YPd2Cu2Ag [Imm2] / r²SCAN / electrons per atom (filled shells, Y 4d): 2.1 / band centre from the Fermi level (filled shells, Y 4d): -2.90 eV / electrons per atom (filled shells, Pd 4d): 9.4 / band centre from the Fermi level (filled shells, Pd 4d): -3.20 eV / electrons per atom (filled shells, Cu 3d): 9.7 / band centre from the Fermi level (filled shells, Cu 3d): -2.93 eV